Calculated properties

r2SCAN + spin-orbit coupling run on Td-IrTaTe4, r2SCAN-relaxed structure, a < b < c (remark: without dispersion, so weakly bound layers or chains may lie too far apart; its Fermi surface is small, so slight doping could change this greatly) finished: ballistic conductance per unit area across the (111) plane = 0.0421 ×10¹⁵ S/m²
RPBE run on orthorhombic Al3Ni5 (#65), in the setting with a < b (remark: not checked against measurements) finished: ballistic conductance per unit area across the (001) plane = 0.637 ×10¹⁵ S/m², ballistic conductance per unit area across the (100) plane = 0.623 ×10¹⁵ S/m², ballistic conductance per unit area across the (010) plane = 0.458 ×10¹⁵ S/m², ballistic conductance per unit area across the (110) plane = 0.562 ×10¹⁵ S/m², ballistic conductance per unit area across the (101) plane = 0.622 ×10¹⁵ S/m², ballistic conductance per unit area across the (011) plane = 0.611 ×10¹⁵ S/m²
LAK run on hR6-CaSi2, DFT-r2SCAN optimised crystal structure finished: ballistic conductance per unit area across the (0001) plane = 0.0887 ×10¹⁵ S/m², ballistic conductance per unit area across the (10-10) plane = 0.158 ×10¹⁵ S/m², ballistic conductance per unit area across the (11-20) plane = 0.157 ×10¹⁵ S/m², ballistic conductance per unit area across the (10-11) plane = 0.158 ×10¹⁵ S/m²
HSE06 hybrid DFT run on orthorhombic Tl2Mg5 (#72), r2SCAN cell and atomic positions, with b > a > c finished: ballistic conductance per unit area across the (001) plane = 0.438 ×10¹⁵ S/m², ballistic conductance per unit area across the (100) plane = 0.427 ×10¹⁵ S/m², ballistic conductance per unit area across the (010) plane = 0.478 ×10¹⁵ S/m², ballistic conductance per unit area across the (110) plane = 0.452 ×10¹⁵ S/m², ballistic conductance per unit area across the (101) plane = 0.451 ×10¹⁵ S/m², ballistic conductance per unit area across the (011) plane = 0.444 ×10¹⁵ S/m²
DFT (PBEsol) run on hexagonal GaZnY (#194), DFT-r2SCAN optimised crystal structure finished: ballistic conductance per unit area across the (0001) plane = 0.262 ×10¹⁵ S/m², ballistic conductance per unit area across the (10-10) plane = 0.402 ×10¹⁵ S/m², ballistic conductance per unit area across the (11-20) plane = 0.416 ×10¹⁵ S/m², ballistic conductance per unit area across the (10-11) plane = 0.403 ×10¹⁵ S/m²
HSE06 hybrid DFT run on ZrAs (Fm-3m), r2SCAN structure (remark: the lattice has imaginary phonons at 295 K in one or more functionals) finished: ballistic conductance per unit area across the (001) plane = 0.640 ×10¹⁵ S/m², ballistic conductance per unit area across the (110) plane = 0.730 ×10¹⁵ S/m², ballistic conductance per unit area across the (111) plane = 0.775 ×10¹⁵ S/m²
r2SCAN + spin-orbit coupling run on rock-salt LaS (Fm-3m), r2SCAN structure (remark: without dispersion, so weakly bound layers or chains may lie too far apart) finished: ballistic conductance per unit area across the (001) plane = 0.640 ×10¹⁵ S/m², ballistic conductance per unit area across the (110) plane = 0.662 ×10¹⁵ S/m², ballistic conductance per unit area across the (111) plane = 0.672 ×10¹⁵ S/m²
LAK run on CaCu5-type Pt5Sr, DFT-r2SCAN optimised crystal structure finished: ballistic conductance per unit area across the (0001) plane = 0.658 ×10¹⁵ S/m², ballistic conductance per unit area across the (10-10) plane = 0.475 ×10¹⁵ S/m², ballistic conductance per unit area across the (11-20) plane = 0.485 ×10¹⁵ S/m², ballistic conductance per unit area across the (10-11) plane = 0.643 ×10¹⁵ S/m²
r2SCAN meta-GGA run on orthorhombic Rh2Ge (#62), relaxed using the r2SCAN functional, b the shortest axis and c the longest finished: ballistic conductance per unit area across the (111) plane = 0.504 ×10¹⁵ S/m²
HSE06 hybrid DFT run on orthorhombic Tl3Ca7N2 (#65), r2SCAN cell and atomic positions, with b > a > c finished: ballistic conductance per unit area across the (001) plane = 0.396 ×10¹⁵ S/m², ballistic conductance per unit area across the (100) plane = 0.247 ×10¹⁵ S/m², ballistic conductance per unit area across the (010) plane = 0.133 ×10¹⁵ S/m², ballistic conductance per unit area across the (110) plane = 0.248 ×10¹⁵ S/m², ballistic conductance per unit area across the (101) plane = 0.397 ×10¹⁵ S/m², ballistic conductance per unit area across the (011) plane = 0.396 ×10¹⁵ S/m²
DFT (PBEsol) run on orthorhombic Ru2Si (#62), relaxed using the r2SCAN functional, b the shortest axis and c the longest finished: ballistic conductance per unit area across the (001) plane = 0.544 ×10¹⁵ S/m², ballistic conductance per unit area across the (100) plane = 0.511 ×10¹⁵ S/m², ballistic conductance per unit area across the (010) plane = 0.745 ×10¹⁵ S/m², ballistic conductance per unit area across the (110) plane = 0.654 ×10¹⁵ S/m², ballistic conductance per unit area across the (101) plane = 0.553 ×10¹⁵ S/m², ballistic conductance per unit area across the (011) plane = 0.689 ×10¹⁵ S/m²
r2SCAN meta-GGA run on LaPd2Ga (Pnma), r2SCAN structure, axes c < b < a finished: ballistic conductance per unit area across the (001) plane = 0.283 ×10¹⁵ S/m², ballistic conductance per unit area across the (100) plane = 0.273 ×10¹⁵ S/m², ballistic conductance per unit area across the (010) plane = 0.350 ×10¹⁵ S/m², ballistic conductance per unit area across the (110) plane = 0.323 ×10¹⁵ S/m², ballistic conductance per unit area across the (101) plane = 0.285 ×10¹⁵ S/m², ballistic conductance per unit area across the (011) plane = 0.318 ×10¹⁵ S/m²
r2SCAN + spin-orbit coupling run on YPtSi (Pnma), r2SCAN structure, axes b < a < c finished: ballistic conductance per unit area across the (001) plane = 0.325 ×10¹⁵ S/m², ballistic conductance per unit area across the (100) plane = 0.317 ×10¹⁵ S/m², ballistic conductance per unit area across the (010) plane = 0.580 ×10¹⁵ S/m², ballistic conductance per unit area across the (110) plane = 0.517 ×10¹⁵ S/m², ballistic conductance per unit area across the (101) plane = 0.326 ×10¹⁵ S/m², ballistic conductance per unit area across the (011) plane = 0.538 ×10¹⁵ S/m²
DFT (PBEsol) run on orthorhombic Na3B20 (#65), r2SCAN cell and atomic positions, with b > a > c finished: ballistic conductance per unit area across the (001) plane = 0.145 ×10¹⁵ S/m², ballistic conductance per unit area across the (100) plane = 0.270 ×10¹⁵ S/m², ballistic conductance per unit area across the (010) plane = 0.148 ×10¹⁵ S/m², ballistic conductance per unit area across the (110) plane = 0.259 ×10¹⁵ S/m², ballistic conductance per unit area across the (101) plane = 0.233 ×10¹⁵ S/m², ballistic conductance per unit area across the (011) plane = 0.151 ×10¹⁵ S/m²
DFT (PBEsol) run on orthorhombic V3B4 (#71), r2SCAN-relaxed structure, a < b < c finished: ballistic conductance per unit area across the (111) plane = 0.827 ×10¹⁵ S/m²
HSE06 hybrid DFT run on Al2NiSc (Cmcm), r2SCAN structure, axes a < c < b finished: ballistic conductance per unit area across the (111) plane = 0.521 ×10¹⁵ S/m²
r2SCAN + spin-orbit coupling run on orthorhombic Y2B3C2 (#65), relaxed using the r2SCAN functional, a the shortest axis and b the longest finished: ballistic conductance per unit area across the (111) plane = 0.498 ×10¹⁵ S/m²
DFT (PBEsol) run on hexagonal GaCuZr (#194), DFT-r2SCAN optimised crystal structure (remark: the lattice has imaginary phonons at 295 K in one or more functionals) finished: ballistic conductance per unit area across the (0001) plane = 0.745 ×10¹⁵ S/m², ballistic conductance per unit area across the (10-10) plane = 0.625 ×10¹⁵ S/m², ballistic conductance per unit area across the (11-20) plane = 0.639 ×10¹⁵ S/m², ballistic conductance per unit area across the (10-11) plane = 0.709 ×10¹⁵ S/m²
r2SCAN meta-GGA run on LuPdIn (P-62m), r2SCAN structure finished: ballistic conductance per unit area across the (0001) plane = 0.634 ×10¹⁵ S/m², ballistic conductance per unit area across the (10-10) plane = 0.350 ×10¹⁵ S/m², ballistic conductance per unit area across the (11-20) plane = 0.358 ×10¹⁵ S/m², ballistic conductance per unit area across the (10-11) plane = 0.619 ×10¹⁵ S/m²
LAK run on cubic SnLu3C (#221), DFT-r2SCAN optimised crystal structure finished: ballistic conductance per unit area across the (001) plane = 0.379 ×10¹⁵ S/m², ballistic conductance per unit area across the (110) plane = 0.338 ×10¹⁵ S/m², ballistic conductance per unit area across the (111) plane = 0.335 ×10¹⁵ S/m²
DFT (PBEsol) run on orthorhombic Pt2ScSi (#63), relaxed using the r2SCAN functional, a the shortest axis and b the longest finished: ballistic conductance per unit area across the (111) plane = 0.417 ×10¹⁵ S/m²
LAK run on rock salt TiN, DFT-r2SCAN optimised crystal structure finished: ballistic conductance per unit area across the (001) plane = 1.13 ×10¹⁵ S/m², ballistic conductance per unit area across the (110) plane = 1.26 ×10¹⁵ S/m², ballistic conductance per unit area across the (111) plane = 1.32 ×10¹⁵ S/m²
DFT (PBEsol) run on orthorhombic Hg2Cs (#74), r2SCAN-relaxed structure, a < b < c finished: ballistic conductance per unit area across the (111) plane = 0.282 ×10¹⁵ S/m²
r2SCAN + spin-orbit coupling run on trigonal Al2SrH2 (#164), DFT-r2SCAN optimised crystal structure finished: ballistic conductance per unit area across the (0001) plane = 0.0483 ×10¹⁵ S/m², ballistic conductance per unit area across the (10-10) plane = 0.0592 ×10¹⁵ S/m², ballistic conductance per unit area across the (11-20) plane = 0.0590 ×10¹⁵ S/m², ballistic conductance per unit area across the (10-11) plane = 0.0553 ×10¹⁵ S/m²
LAK run on γ-TiCu (P4/nmm), r2SCAN structure finished: ballistic conductance per unit area across the (001) plane = 0.434 ×10¹⁵ S/m², ballistic conductance per unit area across the (100) plane = 0.703 ×10¹⁵ S/m², ballistic conductance per unit area across the (110) plane = 0.672 ×10¹⁵ S/m², ballistic conductance per unit area across the (101) plane = 0.668 ×10¹⁵ S/m², ballistic conductance per unit area across the (111) plane = 0.652 ×10¹⁵ S/m²
r2SCAN + spin-orbit coupling run on Zr2Ga3 (Fdd2), r2SCAN structure, axes c < a < b finished: ballistic conductance per unit area across the (111) plane = 0.434 ×10¹⁵ S/m²
DFT (PBEsol) run on orthorhombic ScGe2 (#63) (remark: not checked against measurements) finished: ballistic conductance per unit area across the (001) plane = 0.710 ×10¹⁵ S/m², ballistic conductance per unit area across the (100) plane = 0.592 ×10¹⁵ S/m², ballistic conductance per unit area across the (010) plane = 0.487 ×10¹⁵ S/m², ballistic conductance per unit area across the (110) plane = 0.586 ×10¹⁵ S/m², ballistic conductance per unit area across the (101) plane = 0.634 ×10¹⁵ S/m², ballistic conductance per unit area across the (011) plane = 0.710 ×10¹⁵ S/m²
LAK run on Ti2Ni-type RhHf2, DFT-r2SCAN optimised crystal structure finished: ballistic conductance per unit area across the (001) plane = 0.316 ×10¹⁵ S/m², ballistic conductance per unit area across the (110) plane = 0.339 ×10¹⁵ S/m², ballistic conductance per unit area across the (111) plane = 0.346 ×10¹⁵ S/m²
DFT (PBEsol) run on Mg3Ir (P63/mmc), r2SCAN structure finished: ballistic conductance per unit area across the (0001) plane = 0.488 ×10¹⁵ S/m², ballistic conductance per unit area across the (10-10) plane = 0.445 ×10¹⁵ S/m², ballistic conductance per unit area across the (11-20) plane = 0.446 ×10¹⁵ S/m², ballistic conductance per unit area across the (10-11) plane = 0.492 ×10¹⁵ S/m²
DFT (PBEsol) run on hexagonal AuLaGe (#186), DFT-r2SCAN optimised crystal structure finished: ballistic conductance per unit area across the (0001) plane = 0.0648 ×10¹⁵ S/m², ballistic conductance per unit area across the (10-10) plane = 0.122 ×10¹⁵ S/m², ballistic conductance per unit area across the (11-20) plane = 0.121 ×10¹⁵ S/m², ballistic conductance per unit area across the (10-11) plane = 0.117 ×10¹⁵ S/m²
DFT (PBEsol) run on orthorhombic CuZr2Ge4 (#63), r2SCAN cell and atomic positions, with b > a > c finished: ballistic conductance per unit area across the (001) plane = 0.367 ×10¹⁵ S/m², ballistic conductance per unit area across the (100) plane = 0.389 ×10¹⁵ S/m², ballistic conductance per unit area across the (010) plane = 0.177 ×10¹⁵ S/m², ballistic conductance per unit area across the (110) plane = 0.388 ×10¹⁵ S/m², ballistic conductance per unit area across the (101) plane = 0.342 ×10¹⁵ S/m², ballistic conductance per unit area across the (011) plane = 0.366 ×10¹⁵ S/m²
RPBE run on α-Ti (P63/mmc) (remark: not checked against measurements; the lattice has imaginary phonons at 295 K in one or more functionals) finished: ballistic conductance per unit area across the (0001) plane = 0.686 ×10¹⁵ S/m², ballistic conductance per unit area across the (10-10) plane = 0.597 ×10¹⁵ S/m², ballistic conductance per unit area across the (11-20) plane = 0.615 ×10¹⁵ S/m², ballistic conductance per unit area across the (10-11) plane = 0.622 ×10¹⁵ S/m², direction-averaged specific Sharvin conductance = 0.632 ×10¹⁵ S/m²